Computed values

crystal  symmetry  case  theory  remark  result
F3 Pu1  P63/mmc, hexagonal  -  DFT-LDA  -  maximum site-projected spin moment 4.701 μB
I3 Np1  P63/m, hexagonal  -  DFT (PBEsol)  not the ground state  maximum site-projected spin moment 3.868 μB; G_Hill 14.17 GPa; Hill-averaged Young's modulus 36.27 GPa; single-crystal elastic constant C11 40.39 GPa; single-crystal elastic constant C12 13.86 GPa; single-crystal elastic constant C13 25.78 GPa
Cs2NiBr5  P4/mmm  -  rMS-RPBEl  -  maximum site-projected spin moment 0.705 μB
C4H12CuN2O4  P21/c, monoclinic  at a pressure of 2 GPa  PBEsol+U+SOC  -  maximum site-projected spin moment 0.637 μB; largest single-atom μ_orb (magnitude) 0.038 μB